DFT results

WPd8 (space group I4/mmm) | DFT (r2SCAN) | average volume per atom: 14.9 Å³ per atom
FrRbK2BrCl3 (space group Pm) | DFT (PBEsol) (remark: doubtful) | m_h* (harmonic average over directions): 2.050 mₑ
Zr₃AlCN (space group No. 164), Sn substitutional on Zr (next to 3 C), on 1 of 18 sublattice sites | hybrid DFT (HSE06) | near-Fermi-level density of states (DOS, window half-width ≈ 0.4 eV): 0.311 states/eV per atom
iron digermanide, (100)-cut slab, thickness of about 9 Å, with substitution of the outermost Ge by Pb | DFT (PBEsol) | net magnetization: 0.46 μB/atom
BaY₂NiO₅ (100) surface (space group No. 71), 7.5 Å thick film | DFT (r2SCAN) (remark: not the ground state) | electron affinity (EA): 1.86 eV
cubic dititanium carbide, La substitutional on Ti, on 1 of 32 sublattice sites | DFT (r2SCAN) | unit cell dimension a: 8.676 Å | mean dopant–neighbour distance over the 3 closest atoms: 2.522 Å | ΔV/V (per-atom volumes): 1.967 %
PdAu14In (space group Amm2), neutral Au vacancy (site 2 of 7), 32-atom cell, from the pure elements | DFT (r2SCAN) | energy of formation: 0.51 eV
Ag₂AuNTe₄ (space group No. 113) | DFT-LDA | near-Fermi-level density of states (DOS, window half-width ≈ 0.4 eV): 0.470 states/eV per atom
Rb₂MnHgCl₆ (space group No. 148), neutral vacancy on the Cl sublattice, relative to the pure elements, supercell of 30 atoms | MACE-MPA-0 (machine-learned potential) (remark: not the ground state) | energy of formation: 1.30 eV
RbBaRhF₆ (space group No. 216), Ca substitutional on Rb, on 1 of 4 sublattice sites | DFT (r2SCAN) | calculated largest energy gap near the Fermi level: 2.350 eV | calculated highest occupied to lowest unoccupied eigenvalue gap: 0.000 eV
Sc₂IrInO₈ (space group No. 65), neutral Li at an interstitial site, supercell of 24 atoms | MVS | near-Fermi-level density of states (DOS, window half-width ≈ 0.4 eV): 0.349 states/eV per atom
Sc3HfPd4 (space group R-3m) | SevenNet-0 (machine-learned potential) | bulk modulus B_0: 117 GPa